Computed values

[r²SCAN] amorphous InGaZnO4 of low density (4.75 g/cm³), In atom (bonded to 4 O; 3.43 Å from the defect) at interstitial H (charge -1; as H on metal; nearest metals Ga at 1.7 Å, Zn at 1.8 Å, Ga at 3.1 Å, In at 3.4 Å and In at 3.5 Å) (remark: not checked against measurements; a learned potential made the glass; usually not the lowest form at this charge; without the cell's charged background, about 0.2 eV higher per unit of positive charge; with the core hole its sign may differ): initial-state In 1s core-level shift (CLS) from the mean In binding energy in the defect-free film = 0.06 eV, defect-induced initial-state shift in the In 1s binding energy of the same atom = -0.30 eV
[r²SCAN] amorphous In-Ga-Zn-O (In:Ga:Zn = 4:1:1), In atom (bonded to 5 O; 2.47 Å from the defect) at an O vacancy holding two H (charge +2; as one H on metal and a hydroxyl; the missing O was bonded to 3 In and 1 Zn; nearest metals Zn at 1.9 Å, In at 2.1 Å, In at 2.2 Å, In at 2.4 Å and In at 3.6 Å) (remark: not checked against measurements; a learned potential made the glass; without the cell's charged background, about 0.2 eV higher per unit of positive charge; with the core hole its sign may differ): initial-state In 1s core-level shift (CLS) from the mean In binding energy in the defect-free film = 0.80 eV, defect-induced initial-state shift in the In 1s binding energy of the same atom = 0.17 eV
[r²SCAN] amorphous In-Ga-Zn oxide (In:Ga:Zn = 5:1:6), In atom (bonded to 4 O; 3.27 Å from the defect) at interstitial H (charge +1; as a hydroxyl; nearest metals Zn at 2.4 Å, Zn at 2.6 Å, In at 2.7 Å, In at 2.9 Å and Zn at 3.0 Å) (remark: not checked against measurements; a learned potential made the glass; without the cell's charged background, about 0.2 eV higher per unit of positive charge; with the core hole its sign may differ): initial-state In 1s core-level shift (CLS) from the mean In binding energy in the defect-free film = 0.17 eV, defect-induced initial-state shift in the In 1s binding energy of the same atom = 0.08 eV
[r²SCAN] amorphous In-Ga-Zn-O (In:Ga:Zn = 2:1:1), In atom (bonded to 5 O; 3.29 Å from the defect) at an O vacancy holding two H (charge +2; as one H on metal and a hydroxyl; the missing O was bonded to 3 In and 1 Zn; nearest metals Zn at 1.8 Å, In at 2.1 Å, In at 2.4 Å, In at 2.4 Å and Ga at 3.8 Å) (remark: not checked against measurements; a learned potential made the glass; without the cell's charged background, about 0.2 eV higher per unit of positive charge; with the core hole its sign may differ): initial-state In 1s core-level shift (CLS) from the mean In binding energy in the defect-free film = 0.43 eV, defect-induced initial-state shift in the In 1s binding energy of the same atom = 0.13 eV
[r²SCAN] amorphous In-Ga-Zn-O (In:Ga:Zn = 10:1:1), In atom (bonded to 6 O; 2.59 Å from the defect) at an O vacancy holding one H (charge +1; as H on metal; the missing O was bonded to 4 In; nearest metals In at 2.1 Å, In at 2.2 Å, In at 2.3 Å, In at 2.6 Å and In at 3.5 Å) (remark: not checked against measurements; a learned potential made the glass; without the cell's charged background, about 0.2 eV higher per unit of positive charge; with the core hole its sign may differ): initial-state In 1s core-level shift (CLS) from the mean In binding energy in the defect-free film = -0.18 eV, defect-induced initial-state shift in the In 1s binding energy of the same atom = -0.17 eV
[r²SCAN] amorphous In2O3, In atom (bonded to 6 O; 3.76 Å from the defect) at interstitial H (charge -1; as H on metal; nearest metals In at 1.9 Å, In at 2.0 Å, In at 2.9 Å, In at 3.1 Å and In at 3.1 Å) (remark: not checked against measurements; a learned potential made the glass; usually not the lowest form at this charge; without the cell's charged background, about 0.2 eV higher per unit of positive charge; with the core hole its sign may differ): initial-state In 1s core-level shift (CLS) from the mean In binding energy in the defect-free film = -0.16 eV, defect-induced initial-state shift in the In 1s binding energy of the same atom = 0.01 eV
[r²SCAN] amorphous In-Ga-Zn-O (In:Ga:Zn = 2:1:2), In atom (bonded to 5 O; 3.82 Å from the defect) at an O vacancy (charge 0; the missing O was bonded to 3 In and 1 Ga; nearest metals Ga at 1.8 Å, In at 2.0 Å, In at 2.4 Å, In at 2.5 Å and Ga at 3.5 Å) (remark: not checked against measurements; a learned potential made the glass; with the core hole its sign may differ): initial-state In 1s core-level shift (CLS) from the mean In binding energy in the defect-free film = -0.16 eV, defect-induced initial-state shift in the In 1s binding energy of the same atom = -0.16 eV
[r²SCAN] amorphous indium-gallium oxide (2:1 In:Ga), In atom (neighbours O at 2.03, 2.12, 2.14, 2.14, 2.48 and 2.52 Å; nearest metal Ga at 3.16 Å; 2.4 Å from the defect) at interstitial H (charge +1; as a hydroxyl; nearest metals Ga at 2.4 Å, In at 2.4 Å, Ga at 2.6 Å, Ga at 2.6 Å and In at 2.8 Å) (remark: not checked against measurements; a learned potential made the glass; includes a lasting rearrangement of the glass; without the cell's charged background, about 0.2 eV higher per unit of positive charge; with the core hole its sign may differ): initial-state In 1s core-level shift (CLS) from the mean In binding energy in the defect-free film = 0.27 eV, defect-induced initial-state shift in the In 1s binding energy of the same atom = 0.53 eV